Computed values

Task: estimate the HSE06 result for amorphous Si-Y-Al-O-N (cation ratio Si:Y:Al = 52:42:6, N/(N+O) = 0.12) (remark: a learned potential made the glass).
Answer: theoretical Eg including tail states 5.096 eV

Q: What does HSE06 give for amorphous Si83Al17 oxide (remark: a learned potential made the glass)?
A: The theoretical Eg including tail states is 6.050 eV.

Q: What does HSE06 give for amorphous ZrO (atomic ratio Zr:O = 33.3:66.7) (remark: a learned potential made the glass)?
A: The theoretical gap including band-tail states is 5.21 eV.

Task: estimate the HSE06 result for amorphous Si84Ta16 oxynitride with 26% N (remark: a learned potential made the glass).
Answer: theoretical Eg including tail states 3.480 eV

Q: What does HSE06 give for amorphous Si-Y-O-N (cation ratio Si:Y = 66:34, N/(N+O) = 0.18) (remark: a learned potential made the glass)?
A: The theoretical Eg including tail states is 4.859 eV.

Q: What does r2SCAN give for amorphous Si-La-Sc-O-N (cation ratio Si:La:Sc = 54:38:8, N/(N+O) = 0.22) (remark: a learned potential made the glass)?
A: The theoretical Eg including tail states is 3.392 eV.

Task: estimate the HSE06 result for amorphous AlSiYTiOx (Al:Si:Y:Ti = 61:21:13:5) (remark: a learned potential made the glass).
Answer: theoretical Eg including tail states 5.119 eV

Q: What does r2SCAN give for amorphous Si-Sr-Sc-O-N (cation ratio Si:Sr:Sc = 69:19:12, N/(N+O) = 0.18) (remark: a learned potential made the glass)?
A: The theoretical Eg including tail states is 3.431 eV.

Q: What does HSE06 give for amorphous SiAlOx (Si:Al = 74:26) (remark: a learned potential made the glass)?
A: The theoretical Eg including tail states is 5.897 eV.

Q: What does r2SCAN give for amorphous SiAlSrOx (Si:Al:Sr = 64:28:8) (remark: a learned potential made the glass)?
A: The theoretical Eg including tail states is 4.551 eV.

Q: What does HSE06 give for amorphous Si-La-Sr-Sc-O-N (cation ratio Si:La:Sr:Sc = 67:14:14:5, N/(N+O) = 0.22) (remark: a learned potential made the glass)?
A: The theoretical Eg including tail states is 4.494 eV.

Task: estimate the HSE06 result for amorphous silicon magnesium oxide (Mg/(Si+Mg) = 0.11) (remark: a learned potential made the glass).
Answer: theoretical Eg including tail states 5.892 eV